Simulation summary

The initial uptake of MoCl5 after the inhibitor 1-octanethiol (100 Pa; a layer with a one-molecule gap in each cell wherever it stays) on bare Mo(110) versus amorphous Si3N4 with 4.3 NH2 and 4.3 NH per nm² (precursor at 10 Pa) was studied in transition-state theory on r²SCAN+rVV10 (no better than guessing on published processes) (remark: this method missed its lab check on sticking probabilities; first steps on ideal surfaces, not a film's selectivity; one patch of a glass that a learned potential made; the slab has a lower form; this approach missed its lab check on selectivity; uptake on Mo(110) is rough; uptake on Si3N4 may be too high), where its log10 uptake rate on Mo(110) minus log10 uptake rate on Si3N4 at 400 °C equals -2.0 and its log10 uptake rate on Mo(110) minus log10 uptake rate on Si3N4 at 550 °C equals -2.0.